Computed values

crystal; symmetry; functional; width of hyperbolic range [eV]; mean interband ε2 from 800 to 2500 nm
Y2MgIn; P4/mmm; r2SCAN; 0.00; 19
Y4PdAl3; P4/mmm; r2SCAN; 0.00; 31
Sc3NiPd2Al3; P-62m; r2SCAN; 0.00; 28
La3Ag4Ga2; C2/m; r2SCAN; 0.00; 39
HfPtCu; I4mm; r2SCAN; 0.00; 8.0
PtInSi; P4/nmm; r2SCAN; 0.00; 24
Y3Pd5; Cmcm; r2SCAN; 0.00; 33
Na3Sr7Pt2; Cmmm; r2SCAN; 0.00; 26
Mg5Ni; Pmma; r2SCAN; 0.00; 57
Ba2PdIn7; P-4m2; r2SCAN; 0.00; 32
Y3Pd4In7; C2/m; r2SCAN; 0.00; 49
Ba2PdAu; P4/mmm; r2SCAN; 0.00; 9.2